Simulation summary

| Crystal | Case | Theory | TS distance between the B and Si atoms that become bonded [Å] | TS distance between the H and Si atoms that become bonded [Å] | d(B–H) at the TS (bond cleaved) [Å] | Lower bound on the magnitude of the imaginary frequency at the transition state [cm^-1] |
|---|---|---|---|---|---|---|
| clean Si(001)-(2×1) | reaction BH3(g) → BH2* + H* (dissociative adsorption) at facing atoms of two dimer rows (bare Si and bare Si), 2.36 nm² supercell | r²SCAN+rVV10 | 2.10 | 1.68 | 1.66 | 359 |